First-principles data

Calculations on As1 Sb3 Te3 in C2/m, #12 with rVV10 yield an electronic DOS in a window of about ±0.4 eV centered on the Fermi energy of 0.182 states/eV per atom.
With BEEF-vdW, we obtain for Au1 Ni1 Sn4 in P4/mmm, #123 an electronic DOS in a window of about ±0.4 eV centered on the Fermi energy of 0.460 states/eV per atom.
With HSE06, we obtain for Mo1 N2 Na4 O2 in P-1, #2 a unit-cell edge length a of 5.850 Å, a lattice constant b of 5.884 Å, a unit cell dimension c of 8.877 Å, a mass density of 3.042 g/cm3, an average nearest-neighbor distance ⟨dNN⟩ of 2.066 Å and an avg. NN distance (O) of 1.869 Å.
Calculations on the (001) facet of Al1 B1 Ta1 in Cmcm, #63 (t_film = 4.6 Å) with PBEsol yield a work function φ of 4.18 eV.